Computed values

Task: estimate the r2SCAN+rVV10 result for the band of the torsion of OH bonded to Ge (mixed with the torsion of OH bonded to Si; the lower in wavenumber of 2 such; one mode per cell) at the reacting site after the step Ge-O-H* + Hf(NMe2)4 → Ge-O-Hf(NMe2)3* + HNMe2 (earlier: GeCl4 binds at O-H and loses Cl as HCl, then H2O replaces the grafted group's Cl with OH, releasing HCl (three times)) on α-cristobalite SiO2(101) with 4.9 single silanols per nm² (1.6 nm² cell) (remark: the product may have lower forms; less sure, as it couples to atoms that were held).
Answer: portion of the band attributable to the stated motion 50 %